1. alpha-gallium(III) oxide in No. 167, -1% uniaxial strain along [0001]: PBEsol hole mass (harmonic mean over directions) 1.421 m_e, energy relative to the unstrained cell 0.927 meV/atom, uniaxial stress, positive in tension -2.828 GPa